Calculated properties

CoFe, (010) film, about 10 Å thick ({110} on the underlying cubic axes), with Ru for the outermost Fe | optB88-vdW | net moment: 1.79 μB per atom
(001) lacunar spinel Mo4GaS8 surface (F-43m), 14.5 Å film | r2SCAN+D3(BJ)-ATM | net moment: 0.07 μB per atom
orthorhombic CdMnS2 (Pmn2_1) | PBEsol | net moment: 1.25 μB per atom
(010) orthorhombic CoNiB surface (Ima2), 4.9 Å film | r²SCAN | net moment: 0.46 μB per atom
(11-20) rhombohedral CoCu surface (R-3m), 5.0 Å film | PBE | net moment: 0.89 μB per atom
MnRuP2 (Pmc21) | r2SCAN+rVV10 | net moment: 0.27 μB per atom
(001) B20-type MnGe surface, 4.8 Å film | PBE | net moment: 1.38 μB per atom
MnFeP2Te6, two-dimensional structure | PBEsol (remark: doubtful) | net moment: 0.29 μB per atom
RhCo2 (P-3m1) | PBE | net moment: 1.36 μB per atom
orthorhombic CrMnAs2 (Pmc2_1) | LDA | net moment: 0.78 μB per atom
orthorhombic K2MnTe2 (Ibam) | BLYP | net moment: 1.00 μB per atom
Fe2Ni3 (C2/m) | PBEsol | net moment: 1.40 μB per atom [expt.: Fe0.4Ni0.6 (alloy, Fm-3m): saturation moment per atom 1.45 μB]
tetragonal CoNiAl2 (P4/mmm) | PBEsol (remark: doubtful) | net moment: 0.12 μB per atom
orthorhombic VOBr (Pmmn), two-dimensional structure, 1 layer | r2SCAN+rVV10 | net moment: 0.67 μB per atom
rhombohedral GeCr2SiSe6 (R3) | HSEsol | net moment: 0.60 μB per atom
tetragonal CuSn3O4 (I4mm) | rev-vdW-DF2 | net moment: 0.05 μB per atom
(100) tetragonal BaCoNiAs2 surface (I-4m2), 4.0 Å film | LDA | net moment: 0.11 μB per atom
(100) orthorhombic VTiO4 surface (Cmmm), 13.0 Å film | PBE | net moment: 0.17 μB per atom
orthorhombic TiNb2Co9 (Cmmm) | WC | net moment: 0.00 μB per atom
trigonal FeI2 (P-3m1), two-dimensional structure, 2 layers | LDA (VWN) (remark: not the ground state) | net moment: 1.33 μB per atom
(001) monoclinic Fe2Pt3Ni surface (P2/m), 6.6 Å film | WC | net moment: 1.36 μB per atom
TiHfTaNbO8 (P-1) | AM05 | net moment: 0.06 μB per atom
BaMnCoAs2 (I-4m2), (100) surface, 8.0 Å film | PBE (remark: doubtful) | net moment: 0.50 μB per atom
(101) tetragonal BaCo2As2 surface (I4/mmm), 7.4 Å film | PW91 | net moment: 0.00 μB per atom
(11-20) rhombohedral NaCrSe2 surface (R-3m), 7.4 Å film | r²SCAN | net moment: 0.75 μB per atom
(110) orthorhombic CoNiSi2 surface (Pmm2), 8.7 Å film | PBE | net moment: 0.00 μB per atom
rhombohedral CrBr3 (R-3), two-dimensional structure, 1 layer | r2SCAN+rVV10 | net moment: 0.75 μB per atom
L12 Ni3Fe (Pm-3m) | revPBE | net moment: 1.20 μB per atom [expt.: saturation moment per atom 1.2 μB (Cu3Au type, ordered, approximate)]
MnP-type FeP | PBEsol (remark: not the ground state) | net moment: 0.18 μB per atom
LaMn2Ge2 (I4/mmm), (101) surface, 3.8 Å film | PBE | net moment: 1.27 μB per atom
cubic MnV3Fe4Co4Si4 (P-43m) | PBE | net moment: 0.62 μB per atom
RhCo, slab model of the (100) surface, about 8 Å thick ({0001} on the underlying hexagonal axes) | PBEsol | net moment: 1.22 μB per atom